DFT results

Task: estimate the PET-OMat-S (machine-learned potential) result for a neutral N_i center in MnPt5P (P4/mmm, #123) (28-atom supercell, referenced to the pure elements).
Answer: defect formation enthalpy ΔH_f 2.46 eV

Task: estimate the PBEsol result for SrZn2GaGe (Fmm2, #42).
Answer: computed bandgap energy 0.00 eV

Task: estimate the HSE06 result for a Ta_Co center in cubic Laves phase TiCo2 (site fraction 1/16).
Answer: substitution energy -0.77 eV

Task: estimate the PBEsol+DMFT result for a Ca_Mn center in MnFe2Si (Fm-3m, #225) (site fraction 1/8).
Answer: largest local d moment surviving at long times in the paramagnet 2.939 μ_B and largest instantaneous d-electron local moment 3.224 μ_B

Q: What does HSE06 give for a neutral V_Ga center (site 1 of 2) in Ga3AlP2Sb2 (Cmm2, #35) (32-site supercell)?
A: The computed largest energy gap near the Fermi level is 0.238 eV and the computed occupied-unoccupied gap is 0.000 eV.

Task: estimate the HSE03 result for a Cu_Ir center in rutile IrO2 (site fraction 1/16).
Answer: maximum local spin moment 0.786 μ_B

Task: estimate the HISS result for a neutral Co_Mn center in a sheet of Mn2CoO6 (27-site supercell) (remark: not the ground state).
Answer: VBM depth below vacuum 10.29 eV

Q: What does rSCAN give for BN (F-43m, #216)?
A: The computed largest energy gap near the Fermi level is 5.009 eV and the computed occupied-unoccupied gap is 5.009 eV.
As measured, it has a band gap of 6.4 eV (zincblende, 300 K, indirect).

Task: estimate the optB88-vdW result for the (10-10) surface plane of Nb2RuAl3 (P6_3/mmc, #194) (film thickness 4.5 Å).
Answer: density of states within about 0.2 eV of the Fermi energy 0.560 states/eV per atom

Q: What does LDA give for a neutral B vacancy in GaAl4BN6 (P3) (72-atom cell)?
A: The net spin magnetisation per cell is 2.999 μ_B and the maximum local spin moment is 0.427 μ_B.

Task: estimate the r²SCAN+rVV10 result for a H_N center in CrNbCN (P4/mmm, #123) (site fraction 1/8).
Answer: substitution energy 1.66 eV

Q: What does LDA give for NaGe6 (Cmcm, #63)?
A: The V/N is 21.3 Å³ per atom.

Task: estimate the PBEsol result for Cu substituting for Mn in TiMoMn4 (F-43m) (1 in 16).
Answer: density of states within about 0.4 eV of the Fermi energy 1.318 states/eV per atom

Task: estimate the LDA result for Ge substituting for Sn (site 1 of 2) in Ni8AgCu4Sn3 (Pmmm) (1 in 6).
Answer: density of states within about 0.4 eV of the Fermi energy 0.490 states/eV per atom

Q: What does PBEsol give for a Zn_Bi center in Y2BiO2 (I4/mmm, #139) (site fraction 1/5)?
A: The density of states within about 0.4 eV of the Fermi energy is 0.188 states/eV per atom.

Task: estimate the HSE12 result for Pd5Sn (C2/m, #12).
Answer: computed bandgap energy 0.00 eV

Q: What does r2SCAN give for Rb2TcCl2Br4 (I4/mmm)?
A: The E_form is -1.35 eV/atom.

Task: estimate the HSE06 result for a P_O center in cubic SrFeO3 (site fraction 1/24) (remark: doubtful).
Answer: near-E_F spin polarization 15.23 %

Q: What does MACE-MPA-0 (machine-learned potential) give for V4Co5RhPt2 (Cm, #8)?
A: The V/N is 12.6 Å³ per atom.

Q: What does r2SCAN give for a Mg_Ag center in AgSnBi (F-43m, #216) (site fraction 1/8)?
A: The density of states within about 0.4 eV of the Fermi energy is 0.346 states/eV per atom.

Q: What does HSE06 give for a Sb_P center (site 1 of 2) in Ga7P6As (R3, #146) (site fraction 1/12)?
A: The computed largest energy gap near the Fermi level is 2.111 eV and the computed occupied-unoccupied gap is 2.111 eV.

Q: What does HISS give for the (11-20) surface plane of ordered AlAs0.4Sb0.6 (R3m, #160) (film thickness 6.3 Å)?
A: The electron affinity (EA) is 4.82 eV.

Task: estimate the r2SCAN result for a neutral V_Al center in BaAl2Sn2 (I4/mmm, #139) (25-site supercell).
Answer: density of states within about 0.4 eV of the Fermi energy 0.392 states/eV per atom

Q: What does PBEsol give for a Si_Mo center in monoclinic ZnMoO4 (site fraction 1/4) (remark: doubtful: two programs disagree under PBEsol)?
A: The substitution energy is 2.41 eV.

Q: What does r²SCAN+SOC give for a neutral As vacancy (next to 3 Os and 6 Zr) in ZrOsAs (P31m) (27-atom cell)?
A: The density of states within about 0.4 eV of the Fermi energy is 0.391 states/eV per atom.

Task: estimate the optPBE-vdW result for Nb8Ni3Pt (C2/m).
Answer: density of states within about 0.4 eV of the Fermi energy 0.873 states/eV per atom and energy of mixing ΔE_mix (reference states: Nb2Pt and Nb2Ni, both in space group Fmmm) -1.711 meV per atom

Task: estimate the optB88-vdW result for Ba8CuGa2 (C2/m, #12).
Answer: density of states within about 0.4 eV of the Fermi energy 1.025 states/eV per atom

Q: What does LDA give for Ge8Sn4SeSTe10 (Cm, #8) (remark: doubtful: the cells may differ in a second way, such as a distortion that only some of them made, so their differences needn't come from the stated change)?
A: The m_h* (harmonic average over directions) is 0.428 m₀.

Q: What does PET-OMat-S (machine-learned potential) give for Sc8InS4 (I4/m, #87)?
A: The minimum optical phonon frequency ω_min at the Γ point (imaginary modes negative) is 20.21 cm-1.

Q: What does LDA give for Ca3SiO (Imma)?
A: The computed occupied-unoccupied gap is 0.015 eV.

Task: estimate the r2SCAN result for a neutral Ta_Al center in TaAl (P6_3/mmc, #194) (supercell size: 36 atoms, chemical potential limit: Ta-rich).
Answer: defect formation enthalpy ΔH_f 0.45 eV

Task: estimate the LDA result for an Au_Zn center in TiZnIn2 (P4/mmm, #123) (site fraction 1/8).
Answer: density of states within about 0.4 eV of the Fermi energy 0.422 states/eV per atom